{"formula": "Ti3Ni12Zn", "sg": "#123", "xc": "r2SCAN meta-GGA", "states at the Fermi level per eV per atom of its element (Ti 3d)": 0.17, "states at the Fermi level per eV per atom of its element (Ni 3d)": 0.35, "states at the Fermi level per eV per atom of its element (Zn 3d)": 0.011}
{"formula": "YPd5As", "sg": "#123", "xc": "r2SCAN meta-GGA", "states at the Fermi level per eV per atom of its element (Y 4d)": 0.16, "states at the Fermi level per eV per atom of its element (Pd 4d)": 0.18, "states at the Fermi level per eV per atom of its element (As 4s)": 0.053, "states at the Fermi level per eV per atom of its element (As 4p)": 0.46}